DFT (r2SCAN) gives Ba$_{2}$CoCuN (barium cobalt copper nitride) (P4/mmm, No. 123) a fractional change in magnetic moment per fractional change in volume of 1.16 and a bulk modulus of 53.4 GPa.
DFT (r2SCAN) gives the Sc-Zr-Cu compound ScZrCu$_{2}$ (P4/mmm, No. 123) a fractional change in magnetic moment per fractional change in volume of -0.11 and a bulk modulus of 107 GPa.
DFT (r2SCAN) gives the Ti-Rh compound Ti$_{2}$Rh (Cmcm, No. 63) a fractional change in magnetic moment per fractional change in volume of 6.14 and a bulk modulus of 167 GPa.
DFT (r2SCAN) predicts that PdCrTe$_{3}$ (palladium chromium telluride) (R-3, No. 148) has a fractional change in magnetic moment per fractional change in volume of 0.88 and a bulk modulus of 63.2 GPa.
r²SCAN+U predicts that monoclinic lanthanum cobalt manganese oxide has a fractional change in magnetic moment per fractional change in volume of 0.22 and a bulk modulus of 164 GPa.
r²SCAN+rVV10 gives FeNb$_{2}$S$_{4}$ (iron niobium sulfide) (P-3m1, No. 164) a fractional change in magnetic moment per fractional change in volume of 0.07 and a bulk modulus of 65.3 GPa.
DFT (r2SCAN) gives Ni3Rh3S8 (R-3m) a fractional change in magnetic moment per fractional change in volume of 21.3 and a bulk modulus of 80.9 GPa.
DFT (r2SCAN) gives Nb$_{4}$MoS$_{8}$ (niobium molybdenum sulfide) (P6$_{3}$/mmc, No. 194) a fractional change in magnetic moment per fractional change in volume of 1.62 and a bulk modulus of 91.6 GPa.
DFT (r2SCAN) gives the Ti-Fe-Rh compound Ti$_{2}$FeRh$_{9}$ (P4/mmm, No. 123) a fractional change in magnetic moment per fractional change in volume of 0.73 and a bulk modulus of 249 GPa.
DFT (r2SCAN) gives PdPtF$_{5}$ (palladium platinum fluoride) (C2/c, No. 15) a fractional change in magnetic moment per fractional change in volume of -0.05 and a bulk modulus of 49.7 GPa.
DFT (r2SCAN) predicts that the Cr-Ni-Cu compound CrNi$_{5}$Cu$_{2}$ (I4/mmm, No. 139) has a fractional change in magnetic moment per fractional change in volume of 1.35 and a bulk modulus of 193 GPa.
DFT (r2SCAN) gives the Mn-Fe-Al compound Mn$_{2}$FeAl$_{3}$ (P4/mmm, No. 123) a fractional change in magnetic moment per fractional change in volume of 1.10 and a bulk modulus of 118 GPa.
DFT (r2SCAN) gives the Mn-Ag-Au compound Mn$_{2}$AgAu$_{8}$ (C2/m, No. 12) a fractional change in magnetic moment per fractional change in volume of 0.28 and a bulk modulus of 134 GPa.
DFT (r2SCAN) predicts that the Ti-Co-Ni compound Ti$_{6}$CoNi$_{5}$ (C2/m, No. 12) has a fractional change in magnetic moment per fractional change in volume of 1.77 and a bulk modulus of 163 GPa.
DFT (r2SCAN) gives Mn$_{3}$GeC (I4/mcm, No. 140) a fractional change in magnetic moment per fractional change in volume of 1.43 and a bulk modulus of 141 GPa.
DFT (r2SCAN) predicts that the Co-Pd-Ag compound CoPd$_{4}$Ag (P4/mmm, No. 123) has a fractional change in magnetic moment per fractional change in volume of -0.47 and a bulk modulus of 155 GPa.